{"formula": "LaAgOS", "sg": "P3m1", "xc": "DFT-PBE", "lowest optical phonon frequency at Γ (imaginary shown as negative) [cm⁻¹]": 15.80}